Computed values

perovskite GaGdO3 | r²SCAN | epitaxial strain on Ge(001) (best simple match): 5.4 %